W2IrNi [Pmm2], +1.5% uniaxial strain along [100] by r²SCAN => DOS within ~0.2 eV of EF 0.616 states/eV per atom, mean Fermi speed 4.401 10⁵ m/s, strain energy per atom 4.438 meV/atom, uniaxial stress (+ tensile, − compressive) 6.783 GPa
InScB2As4 [I-42m] by r²SCAN => V/N 19.5 Å³/atom
Mg3LiRbO4 [Cm], at the lattice parameters of RbLiCd3O4 by HSE => calculated band gap 4.09 eV
copper aluminum ditelluride (CuAlTe2) [Pm], under an applied pressure of 2 GPa by r2SCAN+D3(BJ) => V/N 24.4 Å³/atom
ZnPdPtSr [R3m] by r²SCAN => theoretical density 8.658 g/cm3, nearest-neighbor distance averaged over all atoms 2.702 Å, a 4.409 Å, c 15.53 Å, average distance from the Pd site to its 7 nearest neighbors 2.722 Å
PtSr2H4 [I4/mmm], (001) biaxial strain, ε∥ = +2%, ε⊥ = 0 by SevenNet-l3i5 (machine-learned potential) => strain energy per atom 3.463 meV/atom, avg. in-plane stress (+ = tension) 1.802 GPa
W3Nb5 [P4/mmm] by HSE => E_f -0.03 eV/atom
CdMg2TeO6 [R3] by r²SCAN => static k value 10.3
GaAl2As3 [P3m1], +0.8% biaxial strain in the (11-20) plane by GGA-PBEsol => ε⊥ (normal to the (11-20) plane) -0.480 %
ZnSrAsI [R-3m], at the lattice parameters of CaZnAsI by PET-OMat-S+D3(BJ) (machine-learned potential) (remark: without LO-TO splitting) => highest phonon wavenumber at q = 0 (without LO–TO splitting) 222 1/cm
Bi2In2Te5 [P-3m1] by rVV10 => B0 37 GPa
PbSn3 [Pm-3m] by LAK => V/N 31.2 Å³/atom
ZnHgSTe [I212121], under uniaxial strain of -0.75% in the [001] direction by r²SCAN => a 5.946 Å, lattice constant b 6.004 Å, c 12.04 Å, theoretical density 6.578 g/cm3, nearest-neighbor distance averaged over all atoms 2.494 Å, distance from sulfur to the closest atom in its first coordination shell 2.347 Å
InOs2Ta [Fm-3m] by GGA-PBEsol => V/N 16.0 Å³/atom
CsScS2 [P63/mmc] by GGA-PBEsol => V/N 24.9 Å³/atom
AuPS2 [Pm], ε_biax = +2% in the (100) plane by optB86b-vdW => strain energy per atom 5.875 meV/atom, avg. in-plane stress (+ = tension) 2.161 GPa
Au2V [I4/mmm] by HSE (remark: not the ground state) => lowest optical phonon frequency at Γ (imaginary shown as negative) 104.8 1/cm
Co5MnSb [P4/mmm] by GGA-PBEsol (remark: without LO-TO splitting) => highest phonon wavenumber at q = 0 (without LO–TO splitting) 301 1/cm
Hf2Cl4IBr3 [P1] by r2SCAN+D3(BJ) => V/N 31.7 Å³/atom
Ca2CdZnTe2Se2 [Pmm2] by GGA-PBEsol => E_f -0.96 eV/atom
Zr2SiAsTe2 [P-4m2] by HSE06+D3(BJ) (remark: without LO-TO splitting) => highest phonon wavenumber at q = 0 (without LO–TO splitting) 361 1/cm
In5NP4 [Imm2] by PET-MAD-S 1.6 (machine-learned potential) => lowest optical phonon frequency at Γ (imaginary shown as negative) 55.28 1/cm
SnGa4Sb2Te [I-42m], under an applied pressure of 4 GPa by PET-OMat-S (machine-learned potential) => V/N 28.3 Å³/atom
Zr3N4 [R-3m] by HSE => calculated band gap 1.90 eV; vs observed: Zr3N4 (phase not stated): band gap = 2.2 eV (approximate value)